Calculated properties

Formula & Space group & Case & Method & Remark & ⁹¹Zr dipolar hyperfine term T (A∥ = a_iso + 2T) [MHz] \\
\hline
monoclinic ZrO2 & P21/c & La on Zr's site, charge +2, spin 3/2, about C1 symmetry, nucleus: Zr with 7 O at 2.01 to 2.35 Å, 6.66 Å from the atom with the most spin & DD-PBE0 on HSE06 geometries & a lower, rearranged state exists; the isotropic part lacks core polarization & -0.44 \\
HZO & Pc, monoclinic & Fe-on-Hf substitution (Fe(Hf)), polar orthorhombic phase, Hf and Zr in alternate (001) planes, charge +2, spin 2, about C1 symmetry, nucleus: Zr with 7 O at 2.01 to 2.35 Å, 3.28 Å from the atom with the most spin & hybrid DFT (HSE06) & hardly checked against measurements for such a metal; a lower, rearranged state exists; the ground state is unsure; the isotropic part lacks core polarization & -0.59 \\